Q: What does r²SCAN give for orthorhombic MoAu₃ [Pmmn] (remark: doubtful)?
A: The K0 is 144 GPa.

Task: estimate the PBEsol result for RuNi5Sn2 [I4/mmm].
Answer: magnetic moment 0.17 μB per atom

Q: What does r²SCAN+D3(BJ) give for triclinic Hg₃GeO₄ [P1] (remark: doubtful)?
A: The hole effective mass (harmonic mean over directions) is 1.127 mₑ.

Experimentally, unstrained MgO (Fm-3m) has a band gap of 7.83 eV.
Task: estimate the DD-r²SCANH result for B1 MgO (biaxially strained by +3.6% in the (110) plane).
Answer: calculated minimum direct band gap 7.599 eV

Task: estimate the r²SCAN result for orthorhombic TaNb₂Mo₃ [Cmmm].
Answer: min. optical phonon freq. at Γ (imag. as negative) 121.8 cm-1

Task: estimate the r²SCAN+D3(BJ) result for HfSeTe [P3m1] (+1.2% uniaxial strain along [11-20]) (remark: without LO-TO splitting).
Answer: highest Γ-point phonon frequency 212 cm-1

Task: estimate the r²SCAN result for orthorhombic Sc₄PAs₃ [Cmmm].
Answer: min. optical phonon freq. at Γ (imag. as negative) 119.2 cm-1

Q: What does PET-OMat-S+D3(BJ) (machine-learned potential) give for KNbTe2 [P63/mmc]?
A: The volume is 27.5 Å^3/atom.